Calculated properties

Compound; Symmetry; System; experimental value; Method; Remark; Result
wurtzite GaSb; P63mc, No. 186; -; "GaSb (F-43m): shear modulus = 34 GPa (polycrystal, 298 K); GaSb (sphalerite, F-43m): Young's modulus = 76 GPa"; GGA-PBE; doubtful; "shear modulus (Hill average) 28.39 GPa; Young's modulus (Hill average) 70.64 GPa; elastic constant C11 87.53 GPa; elastic constant C12 30.51 GPa; elastic constant C13 18.81 GPa; elastic constant C33 102.9 GPa"
Ge4Si3C; Cm, No. 8; -1.2% biaxial strain in the (001) plane; -; r²SCAN; -; volume 18.4 Å³/atom